Simulation summary

With DFT (LDA), we obtain for In2AlGaP2Sb2 (Pm) (remark: doubtful: it includes the strain energy of another functional's geometry) a ΔH_mix relative to InGaPSb (Pm) and InAlPSb (Pm) of 0.756 meV/atom.